First-principles data

With DFT (r2SCAN), we obtain for Nb2W2Mo3 (space group C2/m) an elastic constant (C44) of 93.4 GPa, an elastic constant (C55) of 113 GPa, an elastic constant (C66) of 92.4 GPa, an elastic constant (C15) of -25.1 GPa, an elastic constant (C25) of 0.6 GPa and an elastic constant (C35) of 25.2 GPa.

With DFT (r2SCAN), we obtain for AlPd₂Zn₆ (space group C2/m) a quadrupole coupling size (Al) of 10.2 MHz and a highest NQR line (Al) of 3.04 MHz.